DFT results

Q: What does ωB97X-D3(BJ) give for an intermediate of the gas-phase addition Nb((CH3)3CN)(N(CH3)2)3 + BH3 → NbH(BH2NC(CH3)3)(N(CH3)2)3 (singlet, with both the old and the new bonds)?
A: The B-H internuclear distance for the bond broken in going from reactants to products is 1.26 angstrom, the B–H Mayer BO (bond cleaved in the reaction) is 0.71, the Nb–H distance (bond formed in the reaction) is 2.12 angstrom, the Mayer bond index of the Nb-H bond that the reaction creates is 0.28, the B–N distance (bond formed in the reaction) is 1.56 angstrom and the Mayer bond index of the B-N bond that the reaction creates is 0.65.